DFT results

Al(N(CH3)2)Cl2 adsorbed on Al-terminated Ni2Al3(10-11) | rev-vdW-DF2 | nearest-neighbor distance from adsorbate Al to surface Al: 2.52 Å | minimum bond length from adsorbed-species nitrogen to surface aluminum: 2.04 Å | minimum bond length from adsorbed-species chlorine to surface aluminum: 2.39 Å | d_Al–N of the adsorbed species: 1.99 Å | d_C–N of the adsorbed species: 1.49 Å | longest Al-Cl bond length in the adsorbate: 2.35 Å